crystal	symmetry	case	theory	remark	result
barite-type cesium perchlorate	-	electrons in the conduction band	HSE06 + SOC	-	thermoelectric power (TEP) at 600 K with doping of 1e+18 per cubic centimetre -500 μV K⁻¹; thermoelectric power (TEP) at 600 K with doping of 1e+19 per cubic centimetre -304 μV K⁻¹; thermoelectric power (TEP) at 600 K with doping of 1e+20 per cubic centimetre -129 μV K⁻¹
tetragonal Cu$_2$BeGeTe$_4$	I-4	at T = 600 K	r2SCAN+rVV10	-	lattice thermal conductivity κ$_L$ in the a direction 5.7 W/(m·K); κ$_L$,b 5.7 W/(m·K); κ$_{lat}$ (c axis) 5.3 W/(m·K)
BaAg2SiSe3S	Cm	-	r2SCAN+rVV10	has imaginary modes	frequency of the most unstable phonon mode -13 cm-1; ω$_{max}$ 521 cm-1; highest longitudinal-optic mode frequency at the Brillouin zone centre 521 cm-1
tetragonal ordered Mg$_{0.8}$Cd$_{0.2}$S	I-4m2	at T = 300 K	r²SCAN	-	frequency at which the normalised accumulated lattice thermal conductivity for 100 nm crystallites reaches 50% 106 cm-1; frequency at which the normalised accumulated lattice thermal conductivity for 100 nm crystallites reaches 90% 189 cm-1
Na3Fe(PO4)2	C2/c	-	r2SCAN+U	-	average on-site force constant of Na 53 N/m; average on-site force constant of Fe 248 N/m; average on-site force constant of P 999 N/m; average on-site force constant of O 329 N/m
trigonal Ca$_2$NiMnO$_6$	P312	at T = 600 K	r2SCAN+U	-	κ-weighted median phonon group velocity for transport along the most conductive direction 5.8 km s⁻¹; median τ$_{ph}$ (heat carriers, highest-κ direction) 3.3 ps
cubic Cu$_2$TiAl	Fm-3m	-	r²SCAN	-	ω$_p$ 4.9 eV; root-mean-square Fermi velocity 0.55 ×10⁶ m/s; electronic density of states N(E$_F$) for both spin directions 0.40 per eV per atom; EPC constant λ 0.28; electron-phonon coupling parameter for transport 0.32; energy below which phonons contribute 50% of the transport coupling constant λ$_{tr}$ 14 meV
orthorhombic SiP2	Pnma	at 300 K	r2SCAN+rVV10	-	frequency below which phonons contribute 50% of κ$_L$ 85 cm-1; frequency below which phonons contribute 90% of κ$_L$ 188 cm-1
B6P	R-3m	-	r²SCAN	-	wavenumber of the highest-lying longitudinal polar phonon 994 cm-1
tetragonal BaAu$_2$F$_8$	I-4	electrons in the conduction band	HSE06 + SOC	The electrons are so heavy that they may hop rather than move in bands, which the calculation assumes	thermoelectric power (TEP) at 600 K with doping of 1e+18 per cubic centimetre -806 μV K⁻¹; thermoelectric power (TEP) at 600 K with doping of 1e+19 per cubic centimetre -608 μV K⁻¹; thermoelectric power (TEP) at 600 K with doping of 1e+20 per cubic centimetre -409 μV K⁻¹; thermoelectric power (TEP) at 600 K with doping of 1e+21 per cubic centimetre -210 μV K⁻¹
γ-indium(III) selenide	P6$_1$	-	r2SCAN+rVV10 and r2SCAN	-	elastic stiffness constant C$_{11}$ 48.6 GPa; elastic stiffness constant C$_{12}$ 23.1 GPa; elastic stiffness constant C$_{13}$ 16.8 GPa; elastic stiffness constant C$_{33}$ 41.4 GPa; elastic stiffness constant C$_{44}$ 14.4 GPa
monoclinic Sr$_2$SnF$_8$	C2/m	electrons in the conduction band	HSE06 + SOC	-	thermoelectric power (TEP) at 600 K with doping of 1e+18 per cubic centimetre -544 μV K⁻¹; thermoelectric power (TEP) at 600 K with doping of 1e+19 per cubic centimetre -347 μV K⁻¹; thermoelectric power (TEP) at 600 K with doping of 1e+20 per cubic centimetre -163 μV K⁻¹; thermoelectric power (TEP) at 600 K with doping of 1e+21 per cubic centimetre -45 μV K⁻¹
AgC3N2H6S	P-1	electrons	HSE06 + SOC	-	thermoelectric power (TEP) at 600 K with doping of 1e+18 per cubic centimetre -620 μV K⁻¹; thermoelectric power (TEP) at 600 K with doping of 1e+19 per cubic centimetre -423 μV K⁻¹; thermoelectric power (TEP) at 600 K with doping of 1e+20 per cubic centimetre -230 μV K⁻¹; thermoelectric power (TEP) at 600 K with doping of 1e+21 per cubic centimetre -69 μV K⁻¹
rhombohedral Rb$_2$Pb(SeO$_4$)$_2$	R-3m	-	r²SCAN	has imaginary modes	frequency of the most unstable phonon mode -29 cm-1; ω$_{max}$ 928 cm-1; highest longitudinal-optic mode frequency at the Brillouin zone centre 928 cm-1
orthorhombic yttrium orthosilicate (Y$_2$SiO$_5$)	Pnma	p-type carriers	HSE06 + SOC	-	thermoelectric power (TEP) at 300 K with doping of 1e+18 per cubic centimetre 752 μV K⁻¹; thermoelectric power (TEP) at 300 K with doping of 1e+19 per cubic centimetre 554 μV K⁻¹; thermoelectric power (TEP) at 300 K with doping of 1e+20 per cubic centimetre 356 μV K⁻¹; thermoelectric power (TEP) at 300 K with doping of 1e+21 per cubic centimetre 164 μV K⁻¹
cubic Ca$_4$Ir$_6$O$_{19}$	I23	Ca 2p XPS peak, reference: calcium, in space group 225	r²SCAN	-	Fermi-level-referenced binding energy (BE) 345.15 eV; XPS chemical shift -1.05 eV; core-level shift excluding final-state screening -3.06 eV; final-state part of the XPS binding energy shift 2.00 eV